Simulation summary

1. monoclinic ZrO2 (P21/c, No. 14), N_O-Ca_Zr, charge +3, at a 3-fold site of O, C1 symmetry, atom: the defect's N, with 2 O and 2 Zr as neighbours: r²SCAN (remark: the structure may be metastable in r2SCAN) on-site force constant (stiffest axis, with all other atoms held) 60.5 eV/Å², on-site force constant (middle axis, with all other atoms held) 47.9 eV/Å², on-site force constant (softest axis, with all other atoms held) 10.3 eV/Å²
2. Co(tmeda)Cl2 + NH2 → Co(CH3N(CH3)CH2CHN(CH3)CH3)Cl2 + NH3 in the gas phase, tmeda: tetramethylethylenediamine: PW6B95-D3(BJ)//ωB97X-D3(BJ) (remark: the same calculation in ωB97M-V missed its lab check on transition metals' reaction enthalpies; spin-contaminated) reaction enthalpy at 298 K -71.6 kJ/mol
3. aqueous MoO2(OH)-OMoO2OH + HF2⁻ reaction (Mo–O cleavage, MoO3 cluster model), no further explicit waters, etchant at 1 mol/L, a path on which the metal first binds the new group: LC-ωPBE-D3(BJ)/SMD//B3LYP-D4 (remark: this method missed its lab check; includes the metal's uptake of water; the metal may hold too few waters; with so few waters the separated reactants lie too high, so the etchant seems too reactive; forms with a further bridge, which can be much lower, were left out) Gibbs energy of the reactant complex relative to the separated reactants (25 °C) -16.7 kJ/mol, Gibbs energy of the first transition state relative to the separated reactants (Mo-F forms, 25 °C) -1.6 kJ/mol, Gibbs energy of the intermediate relative to the separated reactants (with the bond whole and a new group other than water on the metal, 25 °C) -18.8 kJ/mol, Gibbs energy of the second transition state relative to the separated reactants (Mo-F forms, Mo-O breaks and H transfer, 25 °C) -7.9 kJ/mol, Gibbs energy of the product complex relative to the separated reactants (25 °C) -26.3 kJ/mol
4. β-phase Si3N4 (10-10) surface with areal densities of 4.5 NH2/nm² and 4.5 NH/nm², band of the symmetric N-H stretch of hydrogen-bonded NH2 bonded to Si (one mode per cell) at the reacting site after the step N-H* + HfCl4 → N-HfCl3* + HCl, 1.3 nm² cell: GGA-PBEsol (remark: the product may have lower forms) mean length of the stretching bonds 1.028 Å